r2SCAN + SOC run on monoclinic CH2HgN5 (P2_1/c, no. 14) finished: valence spin splitting = 0.00 meV, valence spin splitting coefficient α = 0.00 eV Å, conduction spin splitting = 0.00 meV, conduction spin splitting coefficient α = 0.00 eV Å
r2SCAN + SOC run on hexagonal K2Se2 (P-62m, no. 189) finished: valence spin splitting = 0.00 meV, conduction spin splitting = 0.00 meV
r2SCAN + SOC run on triclinic C13H15FO2 (P-1, no. 2) finished: valence spin splitting = 0.00 meV, valence spin splitting coefficient α = 0.00 eV Å, conduction spin splitting = 0.00 meV, conduction spin splitting coefficient α = 0.00 eV Å
r2SCAN + SOC run on rhombohedral Na3PSe3S (R3c, no. 161) finished: valence spin splitting = 0.00 meV, valence spin splitting coefficient α = 0.11 eV Å, conduction spin splitting = 0.00 meV
r2SCAN + SOC run on trigonal KMgIrH6 (P312, no. 149) finished: valence spin splitting = 130 meV, conduction spin splitting = 84 meV
r2SCAN + SOC run on α-BeI2 (Ibam) finished: valence spin splitting = 0.00 meV, valence spin splitting coefficient α = 0.00 eV Å, conduction spin splitting = 0.00 meV, conduction spin splitting coefficient α = 0.00 eV Å
r2SCAN + SOC run on anticotunnite Cs2Se finished: valence spin splitting = 0.00 meV, valence spin splitting coefficient α = 0.00 eV Å, conduction spin splitting = 0.00 meV, conduction spin splitting coefficient α = 0.00 eV Å
r2SCAN + SOC run on monoclinic BaSb2Se4 (P2_1/c, no. 14) finished: valence spin splitting = 0.00 meV, valence spin splitting coefficient α = 0.00 eV Å, conduction spin splitting = 0.00 meV, conduction spin splitting coefficient α = 0.00 eV Å